First-principles data

Crystal  Space group  System  Theory  Remark  Formation energy [eV per atom]
ScMnFeB2  I-4m2  -  DFT-HSE06  doubtful: it includes the strain energy of another functional's geometry  -0.2
Sb3Ti5  I4/mcm, no. 140  -  DFT-HSE06  doubtful: it includes the strain energy of another functional's geometry  -0.5
PtSe2  R-3m, no. 166  freestanding sheet, 1L nanosheet  rVV10  -  -0.2
In2TeSe  P-3m1  sheet, 1 layer  PBEsol+D3(BJ)  doubtful: it includes the strain energy of another functional's geometry  -0.2
HfN4Sc5  C2/m, no. 12  -  MACE-MPA-0 (machine-learned potential)  -  -1.6
Cd5Hg2Se2Te8Zn3  Pm, no. 6  -  BEEF-vdW  doubtful: it includes the strain energy of another functional's geometry  -0.3
F8SrY2  C2/m, no. 12  -  DFT (LDA)  doubtful: it includes the strain energy of another functional's geometry  -4.3
CeSbTe  P4/nmm, no. 129  -  DFT-r2SCAN  doubtful: the cell isn't fully relaxed  -1.3
Al2Au3  R-3m, no. 166  -  DFT-r2SCAN  -  -0.3
HfN5NbZr3  Imm2, no. 44  -  SevenNet-l3i5 (machine-learned potential)  -  -1.6
BaGa2Se4  Cccm, no. 66  -  DFT-PBEsol  -  -1.1
F3Li2Rb  Immm, no. 71  -  DFT (LDA)  doubtful: it includes the strain energy of another functional's geometry  -3.0
Al5NiRu4  C2/m, no. 12  -  DFT-HSE06  -  -0.9
CdGe4O2S12Sr4Zn  P-4, no. 81  -  DFT (LDA)  doubtful: it includes the strain energy of another functional's geometry  -1.4
Sn4Ti6Y  R-3m, no. 166  -  PET-OMat-S (machine-learned potential)  -  -0.4
Ba5Cd3Zn3  P-6m2, no. 187  -  r²SCAN+D4  doubtful: it includes the strain energy of another functional's geometry  -0.2
Al6Co6Nb2TaW  I4mm, no. 107  -  PET-OMat-S (machine-learned potential)  -  -0.2
As2Ca2Ra  P-3m1, no. 164  -  r²SCAN+SOC  doubtful: it includes the strain energy of another functional's geometry  -1.4
MoPd2Pt12V  I4/mmm, no. 139  -  DFT-r2SCAN  -  -0.3
Ba3Mg2In7  R-3m  -  SOGGA  doubtful: it includes the strain energy of another functional's geometry  -0.4
Hf3ZrFe4Cu2  P1  -  DFT-PBEsol  -  -0.1
Bi2BrI5  P1, no. 1  -  HSE06+D3(BJ)  -  -0.9
Al2O3S3Si2  P1, no. 1  -  DFT-r2SCAN  -  -1.8
TiTa2NbC4  P4mm  -  DFT-HSE06  doubtful: it includes the strain energy of another functional's geometry  -0.8